Simulation summary

compound & symmetry & system & functional & remark & result \\
\hline
alpha-aluminium oxide & No. 167 & point defect $\mathrm{Cu_{Al}}$, defect conc. 1E20/cm³, zero charge, 2 unpaired e⁻, directional avg. & PBEsol (partly with r²SCAN force constants) + T-matrix and Boltzmann transport & the same calculation in r2SCAN missed its lab check; leaves out scattering by the defect's spin or reorientation & lattice thermal conductivity at room temperature with a boundary scattering length of 20 nm 11.5 W/m·K; lattice thermal conductivity at room temperature with a boundary scattering length of 100 nm 18.5 W/m·K; lattice thermal conductivity at room temperature with a boundary scattering length of 1000 nm 26.9 W/m·K \\
one Ar atom on free-standing monolayer h-BN with a triangular nine-atom hole (six B and three N) whose 9 rim atoms each carry one H & - & - & transition-state theory on RPBE-D3(0) on r²SCAN+rVV10 geometries & not checked against measurements; rough, by a factor of ten or more; no tunnelling & decadic logarithm of the sheet penetration rate (s⁻¹ per opening, from free gas at 1 bar, 25 °C) 5.6; decadic logarithm of the sheet penetration rate (s⁻¹ per opening, from free gas at 1 bar, 400 °C) 6.2 \\
dissociative electron capture by gaseous VO$_2$(OH) to give VO(OH)⁻ and atomic oxygen & - & - & PBE0-D3(BJ)//ωB97X-D3(BJ) & not checked against measurements & thermodynamic energy threshold E$_{thr}$ at 0 K 4.00 eV \\
CaIn$_2$Pd & No. 63 & crystal structure from r2SCAN, cell edges a, c, b in order of increasing length & PBEsol + Boltzmann transport with a constant relaxation time & the same calculation in r2SCAN missed its lab check on Hall coefficients for a constant mean free path; a component's sign depends on the scattering that is assumed & ordinary Hall effect (OHE) coefficient in a weak a-axis magnetic field at 295 K (negative for electrons) -0.631 ×10⁻¹⁰ m³/C; low-field ordinary Hall constant at 295 K for a field applied along the b direction (positive if hole-like) 2.96 ×10⁻¹⁰ m³/C; ordinary part of the weak-field Hall coefficient at 295 K for H//c (R$_H$ < 0 if electron-like) 1.20 ×10⁻¹⁰ m³/C; ordinary Hall effect (OHE) coefficient averaged over orientations at 295 K (weak field, negative for electrons) 1.17 ×10⁻¹⁰ m³/C \\
tin–hafnium neutral-atom pair in isolation & - & lowest-lying state found, measured from the free-atom dissociation limit & scalar-relativistic LDA & not checked against measurements; lacks spin-orbit coupling, which matters here & interaction potential at an internuclear distance of 1.1 Å 173.3 eV; interaction potential at an internuclear distance of 1.2 Å 113.7 eV; interaction potential at an internuclear distance of 1.3 Å 74.73 eV; interaction potential at an internuclear distance of 1.4 Å 48.88 eV; interaction potential at an internuclear distance of 1.5 Å 31.55 eV; interaction potential at an internuclear distance of 1.6 Å 19.88 eV \\
asymmetric 45.0° grain boundary (4 -4 1)/(-1 -14 10) (Σ99) in fcc Rh & - & - & r²SCAN & not checked against measurements & γ$_{GB}$ 1.66 J m-2 \\
loss of one H atom from adsorbed SiHOH to the surface, forming SiOH* and H*, on Si-terminated MoSi$_2$(112) in the tetragonal phase & - & - & harmonic transition-state theory on RPBE//rev-vdW-DF2 & the surface itself rearranges & log10 of the site-normalized backward rate constant in s⁻¹ at unit coverages, 300 °C 4.3 \\
Mo vacancy in freestanding monolayer 2H-MoS$_2$ & - & - & HSE & a charge is only barely stable & stable charge state, max. 1 e; lower end of the range of stable charges -2 e \\
O-deficient monoclinic ZrO$_2$ (P21/c) with 4.69% of O sites vacant and uncompensated & - & no applied stress or strain, modeled with a Zr$_{32}$O$_{61}$ cell & r²SCAN & not checked against measurements & minimum pseudocubic lattice parameter 5.148 Å; intermediate edge length of the pseudocubic cell 5.227 Å; longest pseudocubic lattice parameter 5.311 Å \\
atomic F adsorbed on Ir(211) precovered with 11.0 O per nm² & - & 1.09 nm² cell & optB88-vdW//rev-vdW-DF2 & the same calculation in rev-vdW-DF2 missed its lab check on clean surfaces; the search may have missed a lower arrangement of the layer & E$_{ads}$ (negative if bound) -3.29 eV; ΔΔE_ads vs. clean surface (positive = weaker binding) 0.93 eV \\
gas-phase HfF$_3$Cl fragmenting into HfF$_2$Cl and atomic fluorine & - & - & ωB97M-V//ωB97X-D3(BJ) & not checked against measurements & ΔE$_{diss}$(0 K) 6.91 eV \\
fcc Au(111)/Ir(111) bimetal junction with fcc Ir & - & stacking from bottom to top, 12:13 coincidence cell, strain ≤ 1.5%, close-packed rows rotated by 16° from one crystal to the next & PBEsol + Landauer transport & the same calculation in r2SCAN missed its lab check; an idealized interface & resistance-area product 0.700 fΩ m²; 1 − T̄ for electrons incident from the lower Au (T̄ = mean transmission probability) 23.0 %; R̄ (incident from top Ir) 66.0 %; Landauer–Büttiker conductance per unit area 0.6354 ×10¹⁵ S/m² \\
the aqueous cleavage of the Si-C bond of SiF3-CH3 (a cluster model of a low-k organosilicate) by acid hydrolysis with H3O⁺ & - & 4 further explicit waters, etchant at 1 mol/L, associative path & r²SCAN-D4/SMD//B3LYP-D4 & this method missed its lab check; the change with temperature is unreliable; probably too high, as the hydronium must stay beside the bond & log10 of the reaction rate per bond in 1/s from the Eyring equation at 80 °C with 1 M etchant -11.2; log10 of the reaction rate per bond in 1/s from the Eyring equation at 160 °C with 1 M etchant -8.6 \\
freestanding ZrO$_2$ membrane with (011) faces and 8 cation layers, derived from the monoclinic P21/c polymorph & - & surface loading of 3 HF for every 38 Å² of each face & LDA on r²SCAN+rVV10 geometries & not checked against measurements & surface energy (mean of both faces, relative to the crystal and free HF at 0 K) -1.05 J m-2; total energy referenced to the bulk monoclinic (P21/c) crystal and isolated HF molecules at T = 0 K -309.4 meV per cation; ΔE$_{ads}$ per HF vs. the bare slab (exothermic if negative) -2.158 eV \\
Ge-Si bond oxidation in an aqueous medium with H$_2$O$_2$ as the oxidizing agent (SiGe represented by a GeH$_2$(SiH$_3$)-SiH$_3$ cluster) & - & 1 M etchant, +3 explicit H2O, multi-step oxidation & ωB97M-V/SMD//B3LYP-D4 & this method missed its lab check & Gibbs energy change ΔG for forming the prereaction complex from the separated reactants at 25 °C 29.4 kJ mol⁻¹; G$_{rel}$ (intermediate, scissile bond intact, 25 °C, zero at separated reactants) 104.5 kJ mol⁻¹; Gibbs energy of the second transition state relative to the separated reactants (Ge-O forms, Ge-Si breaks, O-O breaks and 2 H transfers, 25 °C) 131.7 kJ/mol; ΔG(separated reactants → product complex) at 25 °C -397.7 kJ mol⁻¹ \\
α-In$_2$Se$_3$/α-In$_2$Se$_3$ bilayer (top layer fourfold side down, bottom layer fourfold side up, stacking AcBbA BcCaB) & - & with -2% biaxial strain applied, stacking notation starts at the bottom, capitals mark anions & rev-vdW-DF2 & not checked against measurements; a layer's own planes slip at some shifts, so it may keep its form only by symmetry & E$_{VBM}$ − E$_{vac}$ (top side) -6.346 eV; vacuum-aligned CBM (top-side vacuum reference) -5.881 eV \\